Computed values

## ZnVF₅ in C2/c
r2SCAN meta-GGA results
a-axis length: 8.514 Å
unit-cell parameter b: 6.123 Å
length of lattice vector c: 7.473 Å

## Ti3Co2Zn in P4/mmm
r2SCAN meta-GGA results
a-axis length: 3.011 Å
length of lattice vector c: 9.021 Å
volumetric mass density: 6.635 g/cm^3
nearest-neighbor distance averaged over all atoms: 2.583 Å
average distance from Co to its 8 nearest neighbors: 2.564 Å

## NiAs-type titanium monoselenide, cadmium incorporated on the titanium sublattice, 1/18 substitution
r2SCAN meta-GGA results
a-axis length: 3.507 Å
length of lattice vector c: 6.652 Å
average nearest-neighbor distance at the 6-coordinate dopant site: 2.722 Å
relative change in mean atomic volume: 3.250 %

## A15 V₃Al, titanium incorporated on the aluminum sublattice, 1/8 substitution
GGA-PBEsol results
a-axis length: 4.756 Å
average nearest-neighbor distance at the 12-coordinate dopant site: 2.668 Å
relative change in mean atomic volume: 0.233 %

## KAt in Fm-3m
HSE06 hybrid DFT results
a-axis length: 7.328 Å
volumetric mass density: 4.204 g/cm^3
nearest-neighbor distance averaged over all atoms: 3.664 Å
separation of the closest pair of atoms: 3.664 Å

## Ba₂Cu₂SSe₂ in P1̄
HSE06 hybrid DFT results
a-axis length: 4.203 Å
unit-cell parameter b: 6.539 Å
length of lattice vector c: 7.293 Å
volumetric mass density: 5.688 g/cm^3
nearest-neighbor distance averaged over all atoms: 2.601 Å
average distance from S to its 2 nearest neighbors: 2.369 Å

## Ta₃Al₂C in P4₁32, beryllium incorporated on the aluminum sublattice, with 6.25% beryllium
r2SCAN meta-GGA results
a-axis length: 7.047 Å
average nearest-neighbor distance at the 12-coordinate dopant site: 2.827 Å
relative change in mean atomic volume: -0.505 %

## Mg₅Rh₆P in C2/m, nickel incorporated on the rhodium sublattice (13-fold site), 1/12 substitution
r2SCAN meta-GGA results
a-axis length: 7.509 Å
unit-cell parameter b: 12.79 Å
length of lattice vector c: 4.304 Å
average nearest-neighbor distance at the 13-coordinate dopant site: 2.744 Å
relative change in mean atomic volume: -0.366 %

## WMnFe₄ in F4̄3m
r2SCAN meta-GGA results
a-axis length: 6.715 Å

## MgPdAu₆ in Fmmm
r2SCAN meta-GGA results
a-axis length: 5.780 Å
unit-cell parameter b: 8.128 Å
length of lattice vector c: 11.62 Å
volumetric mass density: 15.97 g/cm^3
nearest-neighbor distance averaged over all atoms: 2.857 Å
separation of the closest pair of atoms: 2.835 Å

## lead sesquioxide in Pnma
HSE06 hybrid DFT results
a-axis length: 5.987 Å
unit-cell parameter b: 8.438 Å
length of lattice vector c: 5.863 Å
volumetric mass density: 10.37 g/cm^3
nearest-neighbor distance averaged over all atoms: 2.217 Å
separation of the closest pair of atoms: 2.154 Å
measured: Pb2O3 (monoclinic, P21/c): density = 10.05 g/cm³

## Zr₂TaNb₃N₆ in Pm, carbon incorporated on the nitrogen sublattice (next to 3 Nb and 3 Zr), 1/12 substitution
r2SCAN meta-GGA results
a-axis length: 3.038 Å
unit-cell parameter b: 5.553 Å
length of lattice vector c: 8.057 Å
average nearest-neighbor distance at the 6-coordinate dopant site: 2.242 Å
relative change in mean atomic volume: 0.493 %

## PtPdAgGa in P4mm, zinc incorporated on the platinum sublattice, with 10% zinc
r2SCAN meta-GGA results
a-axis length: 2.903 Å
length of lattice vector c: 7.268 Å
average nearest-neighbor distance at the 13-coordinate dopant site: 2.861 Å
relative change in mean atomic volume: 0.141 %

## CaMg6Cu6 in P6/mmm
r2SCAN meta-GGA results
a-axis length: 5.233 Å
length of lattice vector c: 9.175 Å

## Au₄Ag₅ in I4/mmm
r2SCAN meta-GGA results
a-axis length: 8.736 Å
length of lattice vector c: 4.106 Å
volumetric mass density: 14.07 g/cm^3
nearest-neighbor distance averaged over all atoms: 2.897 Å
separation of the closest pair of atoms: 2.895 Å

## Sc5Rh2Au in Fmmm
r2SCAN meta-GGA results
a-axis length: 10.01 Å
unit-cell parameter b: 10.01 Å
length of lattice vector c: 12.67 Å

## TaPt, (110)-oriented film, approximately 9 Å in thickness, {11-22}-oriented with respect to the parent hexagonal axes
GGA-PBEsol results
a-axis length: 4.947 Å
unit-cell parameter b: 14.10 Å
nearest-neighbor distance averaged over all atoms: 2.665 Å
thickness between the outermost atoms: 8.070 Å

## arsenic tritelluride in P1̄, silicon incorporated on the arsenic sublattice, 1/18 substitution
r²SCAN+D3(BJ) results
a-axis length: 4.028 Å
unit-cell parameter b: 4.033 Å
length of lattice vector c: 10.20 Å
average nearest-neighbor distance at the 6-coordinate dopant site: 2.810 Å
relative change in mean atomic volume: -0.440 %

## cubic spinel cadmium indate, magnesium incorporated on the indium sublattice, with 6.25% magnesium
r2SCAN meta-GGA results
a-axis length: 9.175 Å
average nearest-neighbor distance at the 6-coordinate dopant site: 2.130 Å
relative change in mean atomic volume: -0.839 %

## TiNi₂Si₂ in I4/mmm
r2SCAN meta-GGA results
a-axis length: 3.589 Å
length of lattice vector c: 9.880 Å

## Y₃CuAl₃ in P1̄, germanium incorporated on the aluminum sublattice (next to 2 Al), 1/12 substitution
r2SCAN meta-GGA results
a-axis length: 4.401 Å
unit-cell parameter b: 5.796 Å
length of lattice vector c: 13.57 Å
average nearest-neighbor distance at the 2-coordinate dopant site: 2.613 Å
relative change in mean atomic volume: -1.045 %

## Mg₂Pt₆B in P4/mmm
r2SCAN meta-GGA results
a-axis length: 4.149 Å
length of lattice vector c: 7.743 Å

## RbKCa₂Sb₂ in P4mm, barium incorporated on the rubidium sublattice, 1/4 substitution
r2SCAN meta-GGA results
a-axis length: 5.298 Å
length of lattice vector c: 8.474 Å
average distance from the dopant site to its nearest neighbor: 3.607 Å
relative change in mean atomic volume: -1.687 %

## HfP₂S₆ in Fdd2
r2SCAN meta-GGA results
a-axis length: 8.007 Å
unit-cell parameter b: 11.47 Å
length of lattice vector c: 21.72 Å